Relaxed structures from a DFT study of Sn on Zn's site near the interface of amorphous Al2O3 on amorphous InGaZn4O7

They can include metastable forms and reference structures, such as a clean host or a free molecule. Learned potentials proposed many of the starting structures, and made any amorphous part.

A periodic cell (Al52Ga11In11O155SnZn43, charge +2), relaxed in HSE06:
273
Lattice="11 0 0 0 11 0 0 0 25.5228" pbc="T T T"
O 2.308 0.431 0.057
Al 3.75 1.464 0.054
O 5.646 4.044 0.135
Zn 3.674 4.527 0.068
O 8.435 7.606 0.131
Al 10.658 4.489 0.309
Zn 2.122 7.076 0.431
Zn 5.103 8.6 0.385
Ga 6.733 0.483 0.506
In 7.36 5.694 0.533
O 7.052 9.711 0.567
O 3.222 8.875 0.788
Zn 10.192 7.293 0.943
Zn 8.627 2.344 1.379
O 2.99 5.694 1.404
O 10.508 1.433 1.518
O 6.012 7.15 1.45
O 4.085 1.929 1.714
O 6.963 1.38 2.096
O 7.801 4.044 2.058
O 10.917 4.378 2.063
O 0.862 7.558 2.109
In 7.74 8.405 2.101
In 5.773 3.205 2.339
Zn 4.435 6.529 2.437
O 8.973 6.669 2.525
Zn 1.387 5.659 2.605
Zn 2.377 8.912 2.677
O 9.539 9.407 2.837
Zn 10.804 10.873 2.77
O 1.736 10.717 2.868
Ga 3.109 0.962 3.008
Zn 0.41 2.763 3.138
O 4.862 4.866 3.324
In 9.005 4.845 3.646
O 3.788 7.92 3.649
O 6.95 9.558 3.594
Zn 10.463 7.769 3.687
O 4.436 0.028 3.831
O 2.228 2.44 3.753
Zn 6.338 0.642 3.86
O 5.636 2.534 4.37
O 1.976 5.438 4.455
Zn 5.306 8.929 4.466
Ga 8.649 10.011 4.506
O 10.241 3.334 4.62
O 10.293 0.173 4.708
In 3.434 3.844 4.685
Zn 5.746 5.718 4.866
O 0.931 8.37 4.895
O 10.028 6.188 5.069
Zn 2.603 7.306 5.119
O 7.597 5.054 5.231
O 7.702 0.378 5.348
Zn 0.884 10.283 5.435
O 9.031 8.512 5.502
O 6.344 7.375 5.576
Zn 4.255 0.452 5.727
In 0.415 4.766 5.766
Zn 9.435 1.536 5.913
Ga 8.118 6.86 5.9
O 4.666 4.617 6.1
O 2.412 0.202 6.218
In 6.471 3.21 6.202
O 5.097 9.742 6.201
O 1.863 3.558 6.669
In 10.718 7.85 6.665
O 3.257 7.733 6.871
Zn 6.639 10.807 6.919
O 5.381 1.448 7.01
Zn 1.565 1.64 7.094
O 8.209 2.444 7.131
Zn 5.363 8.162 7.283
O 0.679 9.498 7.415
O 0.606 6.103 7.457
Zn 2.787 9.578 7.468
O 10.717 1.465 7.567
O 8.82 7.03 7.678
Zn 4.707 5.103 7.994
O 6.279 4.033 8.194
Zn 2.364 6.771 8.26
O 6.769 9.61 8.433
Zn 9.726 2.849 8.55
Ga 1.994 3.834 8.542
O 5.623 6.743 8.549
Zn 4.262 1.179 8.587
Zn 0.035 10.839 8.662
Zn 7.019 2.365 8.819
O 2.582 2.118 8.902
Zn 7.301 5.613 8.908
O 3.85 10.299 8.932
Zn 10.287 5.699 9.002
O 3.139 5.116 9.131
In 8.346 8.53 9.2
O 8.808 4.475 9.325
O 0.416 3.976 9.435
O 9.518 10.148 9.71
O 2.331 7.771 9.844
O 5.706 1.399 9.938
O 8.584 2.049 10.078
Zn 5.708 10.234 10.095
O 1.182 10.971 10.248
O 10.445 7.142 10.268
O 7.547 7.072 10.417
Zn 5.53 7.274 10.414
In 2.857 9.617 10.709
Ga 8.577 0.385 10.845
In 2.148 1.692 10.992
Ga 8.434 3.674 11.117
Ga 1.085 7.278 11.07
O 4.767 8.841 11.247
O 6.612 3.898 11.335
Zn 3.473 5.099 11.261
O 7.203 10.353 11.347
Ga 5.412 2.47 11.396
Zn 0.424 4.388 11.41
Zn 10.802 9.998 11.425
O 3.71 3.177 11.507
Zn 8.988 6.953 11.75
O 3.479 0.316 11.831
O 9.611 4.929 11.837
O 1.706 5.78 12.045
O 4.946 6.142 11.953
O 1.202 8.822 12.055
O 9.796 0.438 12.194
O 0.739 2.65 12.18
O 9.406 8.653 12.655
Zn 6.468 5.29 12.778
O 8.446 2.629 12.883
Zn 4.725 7.847 12.992
Zn 7.747 9.583 13.034
O 5.629 1.628 13.129
Ga 10.182 1.99 13.154
Al 4.117 0.534 13.43
O 7.996 6.234 13.606
Zn 0.018 8.577 13.7
Zn 9.661 5.281 13.795
O 2.999 7.538 13.887
Al 1.997 6.079 14.034
Ga 7.104 2.421 14.115
Zn 4.3 3.262 14.072
O 6.339 8.322 14.111
Zn 1.57 2.673 14.159
O 2.709 4.434 14.231
O 0.211 6.66 14.232
O 3.197 1.663 14.308
O 6.175 4.066 14.338
O 4.217 9.981 14.345
O 0.188 1.249 14.45
O 10.493 3.714 14.395
O 7.198 10.639 14.613
O 1.223 9.621 14.863
Al 7.565 7.306 14.969
Al 2.844 8.92 14.956
Al 5.782 9.753 15.247
Al 0.35 10.994 15.577
O 7.77 1.89 15.775
O 9.037 7.815 15.843
Al 8.104 0.184 15.986
O 4.334 5.7 16
O 1.811 6.022 15.992
O 9.69 10.424 15.977
Al 10.723 3.764 16.108
Al 2.945 4.448 16.131
Al 5.875 4.774 16.056
Al 0.165 6.706 16.056
O 4.575 3.259 16.163
O 6.821 6.365 16.238
O 1.463 3.267 16.258
O 5.301 0.168 16.559
O 10.079 5.41 16.588
O 3.162 8.402 16.604
O 6.349 8.903 16.703
O 7.363 4.148 16.998
Al 9.712 8.958 16.966
O 0.887 0.526 17.087
Al 4.817 1.793 17.101
O 0.306 8.181 17.082
O 9.818 2.865 17.256
Al 3.482 6.511 17.378
Al 1.583 2.003 17.512
Al 7.925 2.527 17.533
Al 8.51 5.375 17.524
O 7.697 0.034 17.736
Al 6.394 7.458 17.789
Al 1.895 8.636 17.84
O 3.256 1.563 17.936
O 3.041 4.742 17.913
Al 6.043 10.245 17.962
O 6.129 2.34 18.229
O 4.993 6.563 18.426
O 7.749 6.598 18.572
O 2.407 7.184 18.635
O 9.438 9.439 18.663
O 2.224 10.027 18.843
O 1.054 2.948 18.914
O 8.767 1.896 19.116
Al 10.161 3.076 19.092
O 9.151 4.584 19.107
O 5.941 8.834 19.078
Al 8.886 0.131 19.224
Al 3.297 0.364 19.225
O 5.046 0.131 19.32
Al 2.441 4.166 19.417
Al 5.689 3.127 19.724
Al 9.982 8.519 20.046
O 3.884 3.166 20.095
O 6.41 4.715 20.083
O 1.14 5.267 20.122
Al 8.155 5.64 20.136
Al 5.153 5.963 20.071
O 0.702 8.388 20.087
O 10.676 0.216 20.271
Al 2.013 6.961 20.337
Al 1.196 10.108 20.388
O 9.276 7.035 20.467
Al 4.98 8.69 20.556
O 7.729 10.81 20.58
O 3.542 5.652 20.689
Al 6.067 0.363 20.822
O 2.404 0.485 20.77
O 10.533 2.992 20.97
O 3.25 8.402 20.987
O 5.817 2.076 21.15
O 5.783 7.203 21.187
Al 0.569 4.317 21.448
Al 10.701 1.379 21.634
O 9.557 9.216 21.652
O 5.259 10.028 21.671
Al 4.15 2.669 21.826
O 8.375 5.559 22.023
O 2.16 3.663 22.096
O 1.783 6.698 22.172
Al 8.992 7.305 22.184
Al 8.365 10.44 22.246
O 1.065 9.933 22.276
Al 2.392 0.256 22.533
Al 3.288 5.447 22.513
O 9.243 1.094 22.56
Al 2.857 8.155 22.747
O 3.899 1.201 22.811
O 4.651 4.124 22.796
O 7.591 8.025 22.929
O 6.843 0.312 23.017
O 10.788 4.808 22.98
Al 5.915 7.306 23.034
O 0.987 1.434 23.119
O 4.136 6.948 23.199
O 7.535 3.379 23.341
Al 8.955 4.572 23.309
O 10.382 7.503 23.299
Al 10.63 9.301 23.282
Al 5.107 10.591 23.404
Al 7.877 1.665 23.519
O 3.283 9.887 23.527
Al 0.758 6.393 23.67
Al 1.759 3.415 23.827
Al 6.034 4.253 23.878
O 8.988 9.911 23.915
O 2.277 5.166 24.086
O 6.497 5.921 24.07
O 5.756 8.896 24.114
O 1.78 8.003 24.277
Al 7.707 8.857 24.546
O 3.074 2.856 24.841
O 0.394 10.072 24.863
O 0.404 3.08 25.022
Al 2.221 9.654 25.026
O 5.13 0.486 25.078
O 9.045 4.652 25.107
Sn 0.417 1.056 25.216
O 8.098 1.475 25.237
O 0.305 6.062 25.427

A periodic cell (Al52Ga11In11O155SnZn43, charge +2), relaxed in HSE06:
273
Lattice="11 0 0 0 11 0 0 0 25.5228" pbc="T T T"
Zn 3.706 4.548 0.035
Al 3.655 1.428 0.062
O 8.44 7.646 0.061
O 5.699 4.112 0.152
Al 10.696 4.472 0.286
Zn 2.121 7.084 0.407
Zn 5.049 8.601 0.369
Ga 6.598 0.474 0.588
In 7.417 5.69 0.583
O 7.011 9.717 0.6
O 3.171 8.929 0.759
Zn 10.169 7.289 0.903
O 10.424 1.387 1.387
Zn 8.601 2.28 1.426
O 3.001 5.707 1.381
O 5.984 7.169 1.41
O 4.037 1.902 1.709
O 10.95 4.363 2.047
O 7.802 3.947 2.119
O 0.844 7.544 2.093
In 7.708 8.381 2.094
O 6.875 1.347 2.174
In 5.757 3.198 2.334
O 8.795 6.531 2.321
Zn 4.439 6.533 2.421
Zn 1.407 5.644 2.59
Zn 2.374 8.924 2.65
Zn 10.754 10.874 2.648
O 9.546 9.329 2.814
O 1.69 10.709 2.921
Ga 3.073 0.954 3.023
Zn 0.408 2.777 3.138
O 4.883 4.877 3.31
In 8.998 4.851 3.637
O 3.783 7.934 3.624
O 6.953 9.54 3.599
Zn 10.553 7.788 3.66
O 2.211 2.436 3.771
O 4.401 0.019 3.85
Zn 6.293 0.642 3.92
O 5.536 2.557 4.404
O 2.038 5.436 4.435
Zn 5.283 8.948 4.466
Ga 8.64 10.007 4.482
O 10.252 0.177 4.63
O 10.232 3.325 4.63
In 3.474 3.82 4.676
Zn 5.744 5.726 4.854
O 10.146 6.207 4.875
O 0.967 8.405 4.901
Zn 2.624 7.311 5.106
O 7.626 5.146 5.249
Zn 0.893 10.332 5.324
O 7.689 0.372 5.352
O 9.005 8.496 5.486
O 6.257 7.401 5.591
In 0.445 4.784 5.713
Zn 4.223 0.454 5.755
Zn 9.417 1.56 5.874
Ga 8.02 6.932 5.932
O 4.671 4.641 6.109
O 2.376 0.22 6.212
In 6.425 3.219 6.23
O 5.096 9.766 6.204
In 10.709 7.869 6.623
O 1.859 3.571 6.668
O 3.227 7.753 6.877
Zn 6.634 10.815 6.931
O 5.365 1.454 7.03
Zn 1.531 1.66 7.082
O 8.177 2.459 7.112
Zn 5.285 8.193 7.306
O 0.571 6.115 7.418
O 0.633 9.52 7.401
O 10.683 1.478 7.547
Zn 2.694 9.591 7.479
O 8.801 7.047 7.666
Zn 4.695 5.13 8
O 6.256 4.039 8.224
Zn 2.328 6.773 8.251
Zn 9.698 2.863 8.526
Ga 1.988 3.838 8.539
O 6.762 9.632 8.454
Zn 4.239 1.167 8.598
O 5.617 6.764 8.551
Zn 0.009 10.856 8.654
Zn 7 2.36 8.823
O 2.564 2.12 8.902
Zn 7.288 5.616 8.921
O 3.82 10.287 8.915
Zn 10.283 5.705 8.987
O 3.122 5.13 9.128
In 8.339 8.538 9.202
O 8.802 4.483 9.322
O 0.409 3.993 9.428
O 9.509 10.153 9.72
O 2.313 7.777 9.836
O 5.69 1.393 9.946
O 8.572 2.052 10.072
Zn 5.71 10.244 10.114
O 1.17 10.976 10.241
O 10.441 7.138 10.268
O 7.545 7.077 10.42
Zn 5.528 7.282 10.418
In 2.848 9.62 10.703
Ga 8.575 0.393 10.855
In 2.139 1.694 10.993
Ga 8.435 3.675 11.117
Ga 1.08 7.28 11.072
O 4.761 8.848 11.247
O 6.613 3.9 11.341
Zn 3.471 5.104 11.263
Ga 5.409 2.475 11.401
Zn 0.423 4.395 11.402
Zn 10.8 9.998 11.424
O 7.202 10.366 11.369
O 3.707 3.182 11.508
O 3.47 0.318 11.832
O 9.61 4.928 11.841
Zn 8.99 6.954 11.753
O 1.707 5.785 12.05
O 4.949 6.146 11.956
O 1.202 8.824 12.058
O 9.802 0.444 12.197
O 0.739 2.661 12.184
O 9.416 8.652 12.664
Zn 6.473 5.293 12.784
O 8.451 2.627 12.883
Zn 4.732 7.853 12.994
Zn 7.761 9.587 13.045
O 5.631 1.63 13.132
Ga 10.189 1.994 13.16
Al 4.118 0.536 13.429
O 8.005 6.235 13.612
Zn 0.029 8.579 13.711
Zn 9.668 5.278 13.8
O 3.006 7.542 13.892
Al 2.007 6.082 14.043
Ga 7.113 2.415 14.118
Zn 4.306 3.266 14.077
O 6.346 8.32 14.116
Zn 1.578 2.679 14.167
O 2.713 4.435 14.242
O 0.223 6.658 14.247
O 3.205 1.664 14.316
O 6.185 4.064 14.343
O 4.228 9.985 14.346
O 0.204 1.25 14.447
O 10.493 3.711 14.411
O 7.211 10.637 14.624
O 1.234 9.628 14.877
Al 7.575 7.308 14.976
Al 2.855 8.926 14.958
Al 5.792 9.751 15.253
Al 0.365 0.007 15.588
O 7.788 1.885 15.778
O 9.043 7.819 15.857
Al 8.121 0.179 15.998
O 4.346 5.696 16.008
O 1.831 6.03 16.01
O 9.708 10.425 15.979
Al 10.73 3.753 16.125
Al 2.956 4.446 16.149
Al 5.888 4.77 16.059
Al 0.18 6.7 16.07
O 4.583 3.257 16.164
O 6.835 6.359 16.243
O 1.473 3.273 16.277
O 5.316 0.154 16.57
O 10.094 5.404 16.602
O 3.178 8.413 16.605
O 6.368 8.898 16.706
O 7.377 4.142 17.005
Al 9.726 8.965 16.973
O 0.883 0.554 17.099
Al 4.826 1.784 17.086
O 0.316 8.175 17.094
O 9.833 2.849 17.277
Al 3.49 6.512 17.38
Al 1.598 2.019 17.541
Al 7.948 2.517 17.537
Al 8.527 5.365 17.534
O 7.729 0.019 17.754
Al 6.417 7.452 17.788
Al 1.907 8.643 17.836
O 3.275 1.557 17.935
O 3.058 4.74 17.935
Al 6.076 10.24 17.97
O 6.148 2.315 18.202
O 5.007 6.572 18.422
O 7.776 6.599 18.578
O 2.428 7.201 18.639
O 9.489 9.445 18.684
O 2.197 10.042 18.833
O 1.072 2.949 18.954
O 8.761 1.891 19.14
Al 10.174 3.056 19.125
O 9.154 4.56 19.112
O 5.985 8.825 19.082
Al 3.312 0.348 19.211
O 5.06 0.106 19.347
Al 8.93 0.132 19.282
Al 2.474 4.193 19.466
Al 5.729 3.126 19.681
Al 10.012 8.453 20.024
O 3.94 3.162 20.103
O 6.428 4.715 20.053
O 1.129 5.301 20.102
Al 8.157 5.611 20.137
Al 5.156 5.946 20.055
O 0.728 8.409 20.112
Al 2.019 6.976 20.336
O 10.642 0.292 20.363
Al 1.166 10.157 20.392
O 9.337 6.959 20.468
Al 5.002 8.673 20.542
O 7.751 10.767 20.609
O 2.43 0.481 20.745
O 3.541 5.64 20.662
Al 6.097 0.374 20.833
O 10.522 3.008 21.01
O 3.281 8.408 20.996
O 5.923 2.095 21.106
O 5.788 7.175 21.174
Al 0.557 4.368 21.443
O 9.556 9.166 21.602
O 5.382 9.968 21.686
Al 10.794 1.437 21.763
Al 4.303 2.662 21.813
O 8.347 5.546 22.043
O 2.173 3.769 22.064
O 1.798 6.706 22.167
Al 9.022 7.247 22.179
Al 8.039 9.946 22.201
O 1.021 10.034 22.269
Al 2.46 0.271 22.499
Al 3.281 5.414 22.499
O 4.032 1.15 22.716
O 4.715 4.13 22.78
Al 2.888 8.135 22.755
O 7.578 8.155 22.769
O 6.904 0.312 22.977
O 10.767 4.875 22.955
Al 5.917 7.287 23.016
O 1.22 1.539 23.055
O 9.723 1.411 23.226
O 4.154 6.923 23.196
Al 10.577 9.339 23.224
O 7.566 3.314 23.348
Al 8.969 4.515 23.307
O 10.374 7.529 23.301
Al 5.108 10.612 23.395
O 3.289 9.886 23.492
Al 7.987 1.587 23.614
Al 0.755 6.402 23.661
Al 1.84 3.369 23.796
O 8.907 9.937 23.835
Al 6.098 4.261 23.884
O 6.575 5.946 24.041
O 2.3 5.159 24.09
O 5.789 8.875 24.113
O 1.787 8.015 24.257
Al 7.673 8.899 24.595
O 3.211 2.86 24.764
O 0.309 10.068 24.79
Sn 0.192 1.085 24.962
O 0.485 3.106 24.992
Al 2.146 9.701 24.984
O 5.044 0.428 25.09
O 9.066 4.622 25.11
O 7.926 1.458 25.329
O 0.31 6.069 25.416
O 2.174 0.474 25.485

A periodic cell (Al52Ga11In11O155SnZn43, charge +1, net moment 1 μB), relaxed in HSE06:
273
Lattice="11 0 0 0 11 0 0 0 25.5228" pbc="T T T"
Al 3.627 1.377 0.038
Zn 3.593 4.409 0.073
O 5.535 3.91 0.175
O 8.575 7.763 0.161
Al 10.688 4.579 0.34
Zn 2.231 6.99 0.372
Zn 5.106 8.625 0.371
Ga 6.641 0.496 0.503
Zn 10.504 7.88 0.478
O 7.017 9.731 0.561
In 7.571 5.814 0.673
O 3.216 8.855 0.761
O 2.994 5.635 1.427
O 6.015 7.198 1.419
Zn 8.586 2.297 1.455
O 3.963 1.877 1.691
O 10.431 1.524 1.775
O 6.861 1.362 2.103
O 7.768 3.983 2.078
O 10.889 4.47 2.106
O 0.854 7.624 2.07
In 7.749 8.449 2.11
In 5.713 3.205 2.286
Zn 4.464 6.534 2.397
O 8.662 6.579 2.526
Zn 1.361 5.715 2.583
Zn 2.372 8.924 2.626
O 9.537 9.373 2.927
O 1.699 10.711 2.906
Zn 10.766 10.897 2.863
Ga 3.052 0.972 3.045
Zn 0.353 2.796 3.13
O 4.858 4.881 3.317
Zn 10.491 7.722 3.568
O 3.78 7.925 3.62
O 6.942 9.582 3.618
In 8.935 4.833 3.655
O 4.394 0.028 3.847
O 2.18 2.458 3.791
Zn 6.296 0.652 3.867
O 5.559 2.551 4.364
O 1.956 5.472 4.446
Zn 5.28 8.945 4.45
Ga 8.617 10.006 4.575
O 10.21 3.381 4.662
In 3.424 3.865 4.658
O 10.261 0.155 4.795
Zn 5.739 5.716 4.852
O 0.903 8.377 4.878
O 9.979 6.279 5.008
Zn 2.594 7.33 5.09
O 7.574 5.038 5.29
O 7.662 0.415 5.355
Zn 0.896 10.281 5.429
O 6.318 7.376 5.564
Zn 4.239 0.47 5.734
In 0.387 4.813 5.734
O 8.927 8.593 5.707
Zn 9.407 1.549 5.94
Ga 8.09 6.868 5.91
O 4.636 4.635 6.099
O 2.397 0.222 6.232
In 6.437 3.218 6.2
O 5.075 9.747 6.204
In 10.701 7.881 6.62
O 1.817 3.589 6.676
O 3.234 7.74 6.858
Zn 6.619 10.813 6.921
O 5.36 1.459 7.02
Zn 1.531 1.672 7.065
O 8.181 2.457 7.149
Zn 5.329 8.148 7.255
O 0.563 6.133 7.43
O 0.688 9.49 7.43
Zn 2.783 9.589 7.47
O 10.701 1.473 7.594
O 8.759 6.945 7.713
Zn 4.686 5.12 7.989
O 6.254 4.045 8.201
Zn 2.328 6.784 8.244
O 6.759 9.637 8.447
Ga 1.972 3.846 8.538
O 5.606 6.759 8.544
Zn 4.241 1.192 8.592
Zn 9.708 2.858 8.56
Zn 0.031 10.837 8.66
Zn 7.003 2.378 8.823
O 2.562 2.132 8.905
Zn 7.306 5.628 8.862
O 3.838 10.31 8.939
Zn 10.257 5.711 8.984
O 3.116 5.132 9.128
In 8.328 8.523 9.161
O 8.79 4.471 9.347
O 0.4 4.004 9.437
O 9.507 10.133 9.708
O 2.333 7.767 9.844
O 5.691 1.407 9.942
O 8.569 2.047 10.089
Zn 5.703 10.243 10.1
O 10.451 7.133 10.275
O 1.173 10.968 10.255
O 7.542 7.088 10.418
Zn 5.531 7.278 10.41
In 2.85 9.618 10.708
Ga 8.569 0.378 10.839
In 2.143 1.693 10.987
Ga 8.428 3.68 11.123
Ga 1.091 7.271 11.071
O 4.762 8.843 11.248
Zn 3.474 5.102 11.251
Ga 5.406 2.472 11.405
O 6.609 3.893 11.364
Zn 0.414 4.4 11.406
Zn 10.79 9.978 11.415
O 7.185 10.376 11.37
O 3.705 3.18 11.508
Zn 8.987 6.958 11.74
O 3.476 0.32 11.833
O 9.604 4.936 11.851
O 4.948 6.144 11.954
O 1.711 5.779 12.056
O 1.202 8.817 12.056
O 9.795 0.43 12.187
O 0.734 2.656 12.171
O 9.412 8.652 12.661
Zn 6.471 5.297 12.788
O 8.462 2.636 12.9
Zn 4.732 7.851 12.989
Zn 7.751 9.583 13.036
O 5.629 1.632 13.141
Ga 10.191 1.979 13.14
Al 4.114 0.54 13.431
O 8 6.238 13.621
Zn 0.027 8.581 13.705
Zn 9.668 5.289 13.805
O 3.011 7.541 13.895
Al 2.012 6.08 14.041
Ga 7.114 2.421 14.122
Zn 4.309 3.259 14.087
O 6.34 8.325 14.114
Zn 1.569 2.695 14.158
O 2.729 4.44 14.243
O 0.23 6.671 14.25
O 3.19 1.668 14.305
O 6.185 4.067 14.349
O 4.225 9.99 14.347
O 0.194 1.257 14.444
O 10.536 3.739 14.4
O 7.213 10.634 14.622
O 1.237 9.632 14.861
Al 7.566 7.314 14.98
Al 2.856 8.927 14.957
Al 5.788 9.759 15.254
Al 0.368 0.007 15.576
O 7.791 1.886 15.779
O 9.028 7.835 15.856
Al 8.122 0.18 15.992
O 4.351 5.696 16.024
O 1.833 6.019 16.009
O 9.713 10.43 15.981
Al 10.756 3.781 16.115
Al 5.893 4.774 16.064
Al 0.196 6.709 16.071
O 4.589 3.251 16.172
Al 2.965 4.444 16.153
O 6.826 6.368 16.247
O 1.49 3.27 16.27
O 5.323 0.166 16.561
O 10.1 5.425 16.596
O 3.179 8.417 16.604
O 6.335 8.893 16.707
O 7.388 4.153 16.992
Al 9.727 8.966 16.974
O 0.909 0.541 17.08
Al 4.836 1.785 17.113
O 0.324 8.188 17.084
O 9.846 2.878 17.251
Al 3.499 6.5 17.406
Al 1.612 2.01 17.53
Al 7.957 2.538 17.528
Al 8.534 5.376 17.535
O 7.723 0.001 17.736
Al 6.412 7.455 17.8
Al 1.917 8.651 17.835
O 3.279 1.546 17.947
O 3.067 4.733 17.94
Al 6.064 10.237 17.969
O 6.162 2.331 18.219
O 5.008 6.573 18.451
O 7.769 6.595 18.58
O 2.409 7.197 18.636
O 9.477 9.431 18.677
O 1.087 2.944 18.932
O 2.208 10.032 18.854
O 8.788 1.894 19.092
Al 10.19 3.076 19.095
O 9.164 4.577 19.101
O 5.991 8.827 19.091
Al 8.92 0.132 19.229
Al 3.309 0.35 19.244
O 5.064 0.124 19.318
Al 2.498 4.177 19.476
Al 5.732 3.101 19.723
O 3.935 3.114 20.116
O 6.441 4.693 20.067
O 1.141 5.284 20.093
Al 8.173 5.623 20.146
Al 5.183 5.936 20.084
Al 9.999 8.502 20.063
O 0.723 8.405 20.166
O 10.665 0.241 20.271
Al 2.027 6.954 20.339
Al 1.173 10.142 20.411
O 9.318 7.002 20.472
Al 5.042 8.645 20.572
O 7.752 10.814 20.57
O 3.567 5.582 20.658
Al 6.089 0.341 20.821
O 2.418 0.447 20.787
O 10.534 3.014 20.95
O 3.313 8.337 20.986
O 5.895 2.058 21.148
O 5.845 7.159 21.203
Al 0.567 4.345 21.432
Al 10.723 1.413 21.651
O 9.528 9.194 21.652
O 5.3 9.997 21.659
Al 4.257 2.633 21.849
O 8.373 5.543 22.028
O 2.175 3.728 22.066
O 1.835 6.64 22.151
Al 9.014 7.282 22.19
Al 8.392 10.483 22.234
O 0.962 10.069 22.353
O 9.234 1.13 22.547
Al 3.292 5.341 22.51
Al 2.372 0.295 22.565
Al 2.974 8.059 22.745
O 3.947 1.152 22.776
O 4.71 4.084 22.823
O 6.846 0.308 23.029
O 1.024 1.571 23.026
O 10.787 4.799 22.975
O 7.634 7.953 23
Al 5.974 7.224 23.084
O 4.207 6.829 23.184
Al 8.945 4.583 23.348
O 10.43 7.483 23.272
Al 10.61 9.283 23.301
O 7.545 3.381 23.404
Al 5.088 10.563 23.385
O 3.271 9.839 23.476
Al 7.879 1.664 23.552
Al 0.812 6.35 23.653
Al 1.685 3.321 23.791
O 8.99 9.944 23.896
Al 6.039 4.23 24.004
O 2.277 5.104 24.093
O 5.757 8.868 24.087
O 6.553 5.887 24.207
O 1.907 7.891 24.222
Al 7.709 8.893 24.551
O 3.041 2.768 24.763
O 0.32 9.629 25.043
Al 2.176 9.565 24.983
O 5.04 0.416 25.083
O 0.415 3.132 25.107
O 9.079 4.718 25.129
Sn 0.189 1.029 25.283
O 8.032 1.471 25.276
O 2.161 0.353 25.439
O 0.34 6.146 25.415
